First-principles data

Compound & Space group & System & Theory & Magnetic moment of Sc (in the lowest state) [μB] & Relaxation volume (in the lowest state) [Å³] & Shortest Sc-C distance (in the lowest state) [Å] & Shortest Sc-Al distance (in the lowest state) [Å] \\
\hline
tantalum aluminum carbide Ta$_{2}$AlC & #194 & Sc diffusion by exchange with a vacancy, initial configuration Sc on Al site plus V(Al), ground-state pair has Sc shifted to the Ta site & r2SCAN meta-GGA & 0 & 6.2 & 2.24 & 2.80 \\